Simulation summary

HSE06-D3(BJ)//r2SCAN+rVV10 predicts that the reaction O-[C3H9Si]* + Ru(EtCp)2 → O-Ru(EtCp)* + [C3H9Si]EtCp (Ru(EtCp)2 = bis(ethylcyclopentadienyl)ruthenium) at a full inhibitor layer of hexamethyldisilazane (bound by SiMe3(NHSiMe3) + H* → SiC3H9* + SiC3H11N; 0.7 per nm²) on methylated amorphous SiO2 (a model of SiOCH), with 2.8 Si-CH3 and 1.4 OH per nm² (1.45 nm² cell) (remark: not checked against measurements; from a constrained structure, not a true saddle; one patch of a glass that a learned potential made; the slab may have a lower form) has a TS energy relative to separated reactants of 3.84 eV and an activation barrier from the adsorbed state of 4.68 eV.